First-principles data

Task: estimate the ωB97M-V/SMD//B3LYP-D4 result for the first TS of the aqueous Ge(OH)$_3$-OGe(OH)$_3$ + HF reaction (Ge-O bond breaking, cluster model of GeO$_2$) (4 further explicit waters, etchant at 1 mol/L, associative path; at this point: Ge-F forms).
Answer: Wiberg bond order (WBO) of the germanium–oxygen bond to the leaving group 0.74, q$_{IAO}$(central Ge) 1.77 e, intrinsic atomic orbital (IAO) charge of the departing oxygen -0.93 e and Ge-F WBO (bond being formed) 0.14

Q: What does r²SCAN-D4//ωB97X-D3(BJ) give for the gas-phase silylation Co(EtCp)2 + SiH4 → Co(EtCp)(SiH3) + EtCpH (EtCpH: 1-ethylcyclopentadiene) (remark: not checked against measurements; the saddle lies below the separated products; part of the path wasn't followed, so the barrier may be higher)?
A: The Δ‡H at 298 K (doublet PES, referenced to separated reactants) is 97.3 kJ mol⁻¹.

Q: What does RPBE ΔSCF on r²SCAN+rVV10 geometries give for a Si atom (in C3H9Si; bonded to 3 C, and to Rh of the surface) of the adsorbed product of the step SiMe3(NMe2) → SiMe3* + NMe2* on clean (111) surface of rhodium (coverage 1.01 per nm²) (remark: not checked against measurements; the product may have lower forms)?
A: The core-level Si 2p3/2 binding-energy shift (relative to Si bonded to N and 3 C in gaseous SiMe3(NMe2), after adding the adsorbate-free surface's work function) is -1.72 eV.

Q: What does HSE06 on r²SCAN geometries give for an O atom (bonded to 2 Ga and 1 Zn; 3.18 Å from the defect) at interstitial H (charge -1; as a hydroxyl; nearest metals Ga at 2.4 Å, Zn at 2.5 Å, Ga at 2.7 Å, Zn at 2.8 Å and Ga at 2.9 Å) in Ga-Zn-O in the amorphous phase (Ga:Zn at. ratio 2:1) (remark: such values missed their lab check; a learned potential made the glass; metals trap two of the electrons; includes a lasting rearrangement of the glass; the sign means little, as η is near 1)?
A: The nuclear quadrupole coupling constant C_Q of ¹⁷O is 5.30 MHz.